DFT results

Compound & Space group & System & Functional & Remark & Result \\
\hline
TiNiCu2 & P21/m & (010)-oriented surface, 3.8 Å slab & DFT-LDA & - & N(E) within ~0.2 eV of EF 0.696 states/eV per atom \\
Co2Ni2GeSi3 & Fmm2 & (110) surface, 6.6 Å film & HSE06 hybrid DFT & - & N(E) within ~0.2 eV of EF 0.170 states/eV per atom; DOS spin polarization near EF 7.56 %; largest single-site spin moment (m_max) 1.595 μ_B \\
Co3CuAl2 & P4mm & (110)-oriented surface, 5.9 Å slab & HSE06 hybrid DFT & - & N(E) within ~0.2 eV of EF 0.209 states/eV per atom; DOS spin polarization near EF 36.47 %; largest single-site spin moment (m_max) 1.859 μ_B \\
Mg2AuSn & P4/mmm & - & HSE03+SOC & doubtful & N(E) within ~0.2 eV of EF 0.307 states/eV per atom \\
MgLaIrGe2 & - & (100) film, about 12 Å thick, with Sc for the outermost La & HSE06 hybrid DFT & - & N(E) within ~0.2 eV of EF 0.348 states/eV per atom \\
Ca4PdIn & C2/c & (001)-oriented surface, 11.2 Å slab & HSE06 hybrid DFT & - & N(E) within ~0.2 eV of EF 0.470 states/eV per atom \\
V3Mo & Cmcm & (010)-oriented surface, 8.4 Å slab & r2SCAN+SOC & - & N(E) within ~0.2 eV of EF 1.242 states/eV per atom \\
Au2Al & Pnma & (001)-oriented surface, 8.9 Å slab & r2SCAN meta-GGA & doubtful & N(E) within ~0.2 eV of EF 0.379 states/eV per atom \\